Simulation summary

A C atom (bonded to H and 2 C, and to Ru of the surface; one of 4 alike) of intact adsorbed benzaldehyde on (2×2)-O/Ru(0001) (0.25 ML, hcp hollow) (coverage 0.99 per nm²) was studied in RPBE ΔSCF on r2SCAN+rVV10 geometries (remark: not checked against measurements; a bond of the surface opens), where its core-level C 1s binding-energy shift (relative to C bonded to H and 2 C in gaseous benzaldehyde, a mean over 4 such atoms, after adding the adsorbate-free surface's work function) equals -1.63 eV. Within RPBE ΔSCF on r2SCAN+rVV10 geometries, a C atom (in C11H10Co2O5; bonded to 2 C and 2 Co) of the adsorbed product of the step CCTBA → CO* + C11H10Co2O5* (CCTBA dissociates at its Co-C bond) on bare Co(0001) (coverage 1.19 per nm²) (remark: not checked against measurements; the product may have lower forms) is found to have a core-level C 1s binding-energy shift (relative to C bonded to 2 C and 2 Co in gaseous CCTBA, after adding the adsorbate-free surface's work function) of -1.80 eV.